Calculated properties

Task: estimate the LAK on r2SCAN geometries result for an O atom (bonded to 1 In and 3 Zn; 2.92 Å from the defect) at an O vacancy (charge +2; the missing O was bonded to 1 In and 3 Zn; nearest metals Zn at 2.0 Å, Zn at 2.1 Å, Zn at 2.5 Å, In at 2.8 Å and In at 2.9 Å) in amorphous In-Zn-O with In:Zn = 1:2 (remark: such values missed their lab check; a learned potential made the glass; includes a lasting rearrangement of the glass).
Answer: electric quadrupole coupling constant C_Q of the O-17 nucleus 2.27 MHz

Q: What does HSE06 on r2SCAN geometries give for an O atom (bonded to 2 Ga and 2 Zn; 3.70 Å from the defect) at an O vacancy (charge +2; the missing O was bonded to 1 Ga and 3 Zn; nearest metals Zn at 2.0 Å, Zn at 2.5 Å, Zn at 2.8 Å, Zn at 2.8 Å and Ga at 3.0 Å) in a-InGaZnO (In:Ga:Zn = 1:3:6) (remark: such values missed their lab check; a learned potential made the glass; includes a lasting rearrangement of the glass)?
A: The electric quadrupole coupling constant C_Q of the O-17 nucleus is 1.09 MHz.

Task: estimate the HSE06 on r2SCAN geometries result for an O atom (bonded to 1 In, 1 Ga and 1 Zn at 1.82 to 2.18 Å) in a-InGaZnO (In:Ga:Zn = 1:4:1) (melt-quench model no. 5, without defects) (remark: such values missed their lab check; a learned potential made the glass).
Answer: electric quadrupole coupling constant C_Q of the O-17 nucleus 4.24 MHz

Task: estimate the LAK on r2SCAN geometries result for an O atom (bonded to 3 In; 2.66 Å from the defect) at interstitial H (charge -1; as H on metal; nearest metals In at 1.9 Å, In at 2.2 Å, Ga at 2.8 Å, Zn at 2.9 Å and In at 2.9 Å) in a-InGaZnO (In:Ga:Zn = 3:1:1) (remark: such values missed their lab check; a learned potential made the glass; usually not the lowest form at this charge).
Answer: electric quadrupole coupling constant C_Q of the O-17 nucleus 4.38 MHz

Q: What does HSE06 on r2SCAN geometries give for an O atom (bonded to 2 Ga and 1 Zn; 3.47 Å from the defect) at an O vacancy holding one H (charge +1; as H on metal; the missing O was bonded to 2 Ga and 1 Zn; nearest metals Zn at 1.7 Å, Ga at 1.8 Å, Ga at 3.1 Å, Ga at 3.3 Å and Ga at 3.3 Å) in amorphous Ga-Zn-O with Ga:Zn = 2:1 (remark: such values missed their lab check; a learned potential made the glass)?
A: The electric quadrupole coupling constant C_Q of the O-17 nucleus is 5.34 MHz.

Q: What does HSE06 on r2SCAN geometries give for an O atom (bonded to 2 In, 1 Ga and 1 Zn; 3.70 Å from the defect) at interstitial H (charge +1; as a hydroxyl; nearest metals Zn at 2.5 Å, In at 2.6 Å, In at 2.7 Å, Zn at 2.9 Å and In at 3.1 Å) in a-InGaZnO (In:Ga:Zn = 2:1:2) (remark: such values missed their lab check; a learned potential made the glass)?
A: The electric quadrupole coupling constant C_Q of the O-17 nucleus is -2.50 MHz.

Task: estimate the r²SCAN result for an O atom (bonded to 4 Zn; 2.56 Å from the defect) at an O vacancy holding one H (charge +1; as H on metal; the missing O was bonded to 4 Zn; nearest metals Zn at 1.7 Å, Zn at 1.9 Å, Zn at 2.1 Å, Zn at 2.4 Å and Zn at 3.4 Å) in amorphous Ga-Zn-O with Ga:Zn = 1:2 (remark: such values missed their lab check; a learned potential made the glass).
Answer: electric quadrupole coupling constant C_Q of the O-17 nucleus 2.07 MHz and electric field gradient asymmetry parameter 0.77

Q: What does r²SCAN give for an O atom (of a hydroxyl; neighbours Ga at 2.01 Å (which has 4 O), Ga at 2.01 Å (3 O); H at 0.970 Å; 0.97 Å from the defect) at interstitial H (charge -1; as a hydroxyl; nearest metals Ga at 2.4 Å, Ga at 2.5 Å, Ga at 2.6 Å, Ga at 3.1 Å and Ga at 3.2 Å) in amorphous Ga-Zn-O with Ga:Zn = 5:1 (remark: such values missed their lab check; a learned potential made the glass; metals trap two of the electrons; includes a lasting rearrangement of the glass)?
A: The electric quadrupole coupling constant C_Q of the O-17 nucleus is -6.76 MHz and the electric field gradient asymmetry parameter is 0.43.

Q: What does r²SCAN give for an O atom (bonded to 3 In; 2.28 Å from the defect) at an O vacancy (charge +2; the missing O was bonded to 3 In; nearest metals In at 1.9 Å, In at 2.1 Å, In at 3.0 Å, In at 3.6 Å and In at 3.7 Å) in amorphous In-Zn-O with In:Zn = 5:1 (remark: such values missed their lab check; a learned potential made the glass; includes a lasting rearrangement of the glass)?
A: The electric quadrupole coupling constant C_Q of the O-17 nucleus is 5.64 MHz and the electric field gradient asymmetry parameter is 0.58.

Q: What does HSE06 on r2SCAN geometries give for an O atom (bonded to 2 In and 1 Ga; 3.69 Å from the defect) at interstitial H (charge -1; as a hydroxyl; nearest metals Ga at 2.5 Å, In at 2.7 Å, In at 2.8 Å, In at 3.0 Å and In at 3.1 Å) in amorphous In-Ga-O with In:Ga = 2:1 (remark: such values missed their lab check; a learned potential made the glass; it may ionize in a larger cell; metals trap two of the electrons, and in HSE06 such forms are almost never as stable as charge +1; includes a lasting rearrangement of the glass)?
A: The electric quadrupole coupling constant C_Q of the O-17 nucleus is 4.44 MHz.

Q: What does r²SCAN give for an O atom (bonded to 1 In, 1 Ga and 2 Zn at 1.85 to 2.32 Å) in a-InGaZnO (In:Ga:Zn = 2:1:3) (melt-quench model no. 6, without defects) (remark: such values missed their lab check; a learned potential made the glass)?
A: The electric quadrupole coupling constant C_Q of the O-17 nucleus is 2.73 MHz and the electric field gradient asymmetry parameter is 0.60.

Q: What does r²SCAN give for an O atom (bonded to 1 In and 2 Ga at 1.81 to 2.12 Å) in amorphous In-Ga-O with In:Ga = 1:5 (melt-quench model no. 8, without defects) (remark: such values missed their lab check; a learned potential made the glass)?
A: The electric quadrupole coupling constant C_Q of the O-17 nucleus is 5.43 MHz and the electric field gradient asymmetry parameter is 0.60.

Task: estimate the r²SCAN result for an O atom (bonded to 1 Ga and 3 Zn at 1.88 to 2.23 Å) in a-InGaZnO (In:Ga:Zn = 1:3:2) (melt-quench model no. 6, without defects) (remark: such values missed their lab check; a learned potential made the glass).
Answer: electric quadrupole coupling constant C_Q of the O-17 nucleus 3.66 MHz and electric field gradient asymmetry parameter 0.40

Task: estimate the LAK on r2SCAN geometries result for an O atom (bonded to 2 Ga and 1 Zn; 3.49 Å from the defect) at an O vacancy holding one H (charge +1; as H on metal; the missing O was bonded to 2 Ga and 1 Zn; nearest metals Ga at 1.8 Å, Zn at 2.0 Å, Ga at 3.1 Å, Ga at 3.5 Å and Zn at 3.6 Å) in amorphous Ga-Zn-O with Ga:Zn = 1:1 (remark: such values missed their lab check; a learned potential made the glass).
Answer: electric quadrupole coupling constant C_Q of the O-17 nucleus 5.79 MHz

Task: estimate the HSE06 on r2SCAN geometries result for an O atom (bonded to 2 In and 1 Ga; 3.47 Å from the defect) at an O vacancy (charge 0; the missing O was bonded to 3 In; nearest metals In at 1.6 Å, In at 1.8 Å, In at 2.3 Å, Ga at 3.6 Å and In at 3.8 Å) in amorphous In-Ga-O with In:Ga = 3:1 (remark: such values missed their lab check; a learned potential made the glass).
Answer: electric quadrupole coupling constant C_Q of the O-17 nucleus 4.28 MHz

Task: estimate the HSE06 on r2SCAN geometries result for an O atom (bonded to 3 In and 1 Zn; 2.63 Å from the defect) at interstitial H (charge -1; as a hydroxyl; nearest metals In at 2.5 Å, In at 2.5 Å, In at 2.7 Å, Zn at 2.8 Å and In at 2.9 Å) in amorphous In-Zn-O with In:Zn = 1:1 (remark: such values missed their lab check; a learned potential made the glass; it may ionize in a larger cell; metals trap two of the electrons, and in HSE06 such forms are almost never as stable as charge +1).
Answer: electric quadrupole coupling constant C_Q of the O-17 nucleus 2.26 MHz

Task: estimate the r²SCAN result for an O atom (bonded to 2 In, 1 Ga and 1 Zn; 2.94 Å from the defect) at interstitial H (charge -1; as a hydroxyl; nearest metals Zn at 2.2 Å, Zn at 2.4 Å, Zn at 2.5 Å, In at 3.0 Å and In at 3.1 Å) in amorphous In-Ga-Zn oxide (In:Ga:Zn = 3:2:1) (remark: such values missed their lab check; a learned potential made the glass; the structure isn't a minimum in HSE06; it may ionize in a larger cell; metals trap two of the electrons, and in HSE06 such forms are almost never as stable as charge +1).
Answer: electric quadrupole coupling constant C_Q of the O-17 nucleus -3.16 MHz and electric field gradient asymmetry parameter 0.37

Task: estimate the LAK on r2SCAN geometries result for an O atom (bonded to 1 In and 2 Ga; to 2 In and 2 Ga without the defect; 3.01 Å from the defect) at an O vacancy holding one H (charge -1; as H on metal; the missing O was bonded to 3 In; nearest metals In at 1.8 Å, In at 2.3 Å, In at 2.5 Å, Zn at 2.9 Å and Ga at 3.0 Å) in a-InGaZnO (In:Ga:Zn = 2:3:1) (remark: such values missed their lab check; a learned potential made the glass; metals trap two of the electrons, and in HSE06 such forms are almost never as stable as charge +1).
Answer: electric quadrupole coupling constant C_Q of the O-17 nucleus 5.63 MHz

Task: estimate the r²SCAN result for an O atom (bonded to 4 Zn; 3.24 Å from the defect) at an O vacancy holding two H (charge 0; as two H on metals; the missing O was bonded to 4 Zn; nearest metals Zn at 2.0 Å, Zn at 2.1 Å, Zn at 2.4 Å, Zn at 2.8 Å and Zn at 2.9 Å) in amorphous Ga-Zn-O with Ga:Zn = 1:5 (remark: such values missed their lab check; a learned potential made the glass; includes a lasting rearrangement of the glass).
Answer: electric quadrupole coupling constant C_Q of the O-17 nucleus 2.76 MHz and electric field gradient asymmetry parameter 0.88

Q: What does HSE06 on r2SCAN geometries give for an O atom (bonded to 4 Ga at 1.95 to 2.12 Å) in amorphous In-Ga-O with In:Ga = 1:2 (melt-quench model no. 5, without defects) (remark: such values missed their lab check; a learned potential made the glass; the sign means little, as η is near 1)?
A: The electric quadrupole coupling constant C_Q of the O-17 nucleus is -2.91 MHz.

Q: What does HSE06 on r2SCAN geometries give for an O atom (bonded to 4 Zn; 3.03 Å from the defect) at an O vacancy with one H 3.5 Å away (charge -1; as H on metal; the missing O was bonded to 1 In and 3 Zn; the metals nearest to the vacant site are In at 1.6 Å, Zn at 1.9 Å, Zn at 2.6 Å, Zn at 2.6 Å and Zn at 3.0 Å) in amorphous In-Zn-O with In:Zn = 1:5 (remark: such values missed their lab check; a learned potential made the glass; metals trap two of the electrons, and in HSE06 such forms are almost never as stable as charge +1; includes a lasting rearrangement of the glass)?
A: The electric quadrupole coupling constant C_Q of the O-17 nucleus is -2.61 MHz.

Task: estimate the r²SCAN result for an O atom (bonded to 1 In and 3 Zn; 3.36 Å from the defect) at interstitial H (charge +1; as a hydroxyl; nearest metals Zn at 2.4 Å, Zn at 2.4 Å, Zn at 2.6 Å, In at 2.6 Å and In at 2.9 Å) in amorphous In-Zn oxide (In:Zn = 1:3) (remark: such values missed their lab check; a learned potential made the glass).
Answer: electric quadrupole coupling constant C_Q of the O-17 nucleus -1.48 MHz and electric field gradient asymmetry parameter 0.84

Q: What does LAK on r2SCAN geometries give for an O atom (bonded to 3 Ga; 2.78 Å from the defect) at an O vacancy holding two H (charge +2; as one H on metal and a hydroxyl; the missing O was bonded to 3 Ga; nearest metals Ga at 1.9 Å, Ga at 2.3 Å, Ga at 2.5 Å, Ga at 2.7 Å and Ga at 2.9 Å) in amorphous form of Ga2O3 (remark: such values missed their lab check; a learned potential made the glass)?
A: The electric quadrupole coupling constant C_Q of the O-17 nucleus is 3.42 MHz.

Task: estimate the HSE06 on r2SCAN geometries result for an O atom (bonded to 3 In and 1 Zn at 2.05 to 2.26 Å) in amorphous In-Zn-O with In:Zn = 2:1 (melt-quench model no. 7, without defects) (remark: such values missed their lab check; a learned potential made the glass).
Answer: electric quadrupole coupling constant C_Q of the O-17 nucleus 3.71 MHz

Task: estimate the HSE06 on r2SCAN geometries result for an O atom (bonded to 2 In and 1 Zn; 3.93 Å from the defect) at an O vacancy with one H 4.2 Å away (charge -1; as H on metal; the missing O was bonded to 1 In and 2 Ga; the metals nearest to the vacant site are Zn at 1.7 Å, In at 1.8 Å, In at 2.3 Å, In at 2.4 Å and Ga at 3.5 Å) in a-InGaZnO (In:Ga:Zn = 4:1:1) (remark: such values missed their lab check; a learned potential made the glass; metals trap two of the electrons, and in HSE06 such forms are almost never as stable as charge +1).
Answer: electric quadrupole coupling constant C_Q of the O-17 nucleus 5.30 MHz

Task: estimate the r²SCAN result for an O atom (bonded to 4 In; 3.26 Å from the defect) at an O vacancy holding one H (charge +1; as H on metal; the missing O was bonded to 4 In; nearest metals In at 2.3 Å, In at 2.4 Å, In at 2.5 Å, In at 2.6 Å and In at 3.5 Å) in amorphous form of In2O3 (remark: such values missed their lab check; a learned potential made the glass).
Answer: electric quadrupole coupling constant C_Q of the O-17 nucleus -0.65 MHz and electric field gradient asymmetry parameter 0.46

Task: estimate the r²SCAN result for an O atom (bonded to 1 In, 1 Ga and 1 Zn; 3.56 Å from the defect) at two interstitial H from a split H2 (charge 0; as one H on metal and a hydroxyl; the metals nearest to either H are Zn at 1.6 Å, Zn at 2.5 Å, In at 2.6 Å, In at 2.6 Å and In at 2.8 Å) in amorphous In-Ga-Zn oxide (In:Ga:Zn = 1:1:2) (remark: such values missed their lab check; a learned potential made the glass).
Answer: electric quadrupole coupling constant C_Q of the O-17 nucleus 5.24 MHz and electric field gradient asymmetry parameter 0.32